DFT results

wurtzite AlN doped with 66.7% Ga on the cation sites, zero pressure, one Ga<sub>32</sub>Al<sub>16</sub>N<sub>48</sub> SQS by DFT (r2SCAN) (remark: the same calculation in r2SCAN+rVV10 missed its lab check) => optical permittivity perpendicular to c 4.92, optical permittivity along c 5.08
wurtzite Al0.67Sc0.33N with Mg on 8.33% of the cation sites and Hf on 8.33% of the cation sites, stress-free, one quasi-random Al24Sc16Hf4Mg4N48 cell by DFT (r2SCAN) (remark: the same calculation in r2SCAN+rVV10 missed its lab check) => optical permittivity perpendicular to c 5.18, optical permittivity along c 5.52
wurtzite GaN with Sc on 25% of the cation sites, (0001) film at 0% biaxial strain, one quasi-random Ga36Sc12N48 cell by DFT (r2SCAN) (remark: the same calculation in r2SCAN+rVV10 missed its lab check) => optical permittivity perpendicular to c 5.66, optical permittivity along c 5.82
wurtzite ZnO with Ca on 41.7% of the cation sites, stress-free, one quasi-random Zn28Ca20O48 cell by DFT-PBEsol (remark: the same calculation in r2SCAN+rVV10 missed its lab check) => optical permittivity perpendicular to c 4.11, optical permittivity along c 4.11